NbMoFeCoSi2 (Pmn2_1) by r²SCAN → compression modulus 211 GPa
Y2Te2O7 (P2/c) by r2SCAN, of the electrons alone, at long wavelengths → double refraction 0.140, index of refraction 2.050
Zr4W3Mo3Re2 (R-3m), (10-14) surface by r²SCAN → surface energy σ 3.2 J m⁻²
RaLa3Ga4 (Pmmn), (001) surface by r2SCAN+rVV10 → surface energy σ 0.2 J m⁻²
ScBeAlSiC3 (P63mc) by HSE → computed direct band gap 2.08 eV
BaLaCuThS5 (Fmmm) by r²SCAN → net magnetization 0.0 Bohr magnetons per atom
HgW2Se2S2 (P-3m1), carriers: both by HSE (remark: or more) → HSE06 conduction-band effective mass in the heavy-mass direction 50 mₑ
Tl4TiS4 (P2_1/c), start: r²SCAN by G0W0@r2SCAN → smallest vertical quasi-particle gap at the G₀W₀ level with an r²SCAN reference 3.37 eV, difference between the direct and fundamental band gaps (G0W0 from r2SCAN) 0.03 eV
NaSmS2 (I4_1/amd) by r2SCAN+rVV10 → V/N 23 A^3/atom
Zr8Ge8Sb2AsTe5 (001) (P1) by RPBE → DFT (RPBE) adsorption energy for H* 0.12 eV, ΔE_OH* (RPBE) 0.19 eV, RPBE adsorption energy of H relative to that of OH -0.07 eV
Ba2Be2O3Te (R32) by the study of doping limits (r2SCAN, against HSE06's band edges) → p-type pinning energy relative to the VBM 0.21 eV
TiNbNi6 (Pmm2) by r²SCAN → V/N 12 A^3/atom
LuZrF7 (P2_1) by r²SCAN → D_calc 4.91 g/cm^3, formation energy ΔEcp relative to the most competing phases 18 meV per atom, energy of cohesion 5.98 eV per atom
ZrGa2 (100) (Cmmm) by the study of adsorption in HSE06 (starting from r2SCAN's structures) → Ead of H using HSE06 -0.07 eV, Ead of N using HSE06 -0.65 eV, difference in adsorption energies (H minus N) at the HSE06 level 0.58 eV
TaSbO4 (P-1) by r²SCAN → net magnetization 0.0 Bohr magnetons per atom
CaTi2O4 (Cmcm) by r²SCAN → net magnetization 0.0 Bohr magnetons per atom
NdGaN2 (I-42d) by r²SCAN → enthalpy of formation -0.9 eV per atom
Cs3Lu2Cl9 (01-12) (R-3c) by r²SCAN → CO adsorption energy with the functional used in this calculation -0.13 eV
MnSn3O8 (P2/c) by r2SCAN+rVV10 (remark: the crystal is unstable) → ΔE for O2 release 2.36 eV per molecule
CsLa7Al4Ge4As2Te2 (R-3m) by r2SCAN+rVV10 → enthalpy of formation -1.2 eV per atom
La2Y3Si3C (P63/mcm) by r²SCAN → V/N 24 A^3/atom
Be4SeS3 (010) (Pmn2_1) by r²SCAN → surface energy σ 0.6 J m⁻²
PbMg2O4 (P4_122) by the study of doping limits (r2SCAN, against HSE06's band edges) → p-type pinning energy relative to the VBM 1.36 eV, n-type pinning energy below the CBM -0.11 eV
NiBe3 (111) (Pm-3m) by RPBE (remark: on (111), nearest to Be and Ni) → activation barrier Ea for dissociating gaseous H2S on the surface, calculated with the RPBE functional 0.27 eV, DFT-RPBE transition state energy for dissociative chemisorption of H2S 0.27 eV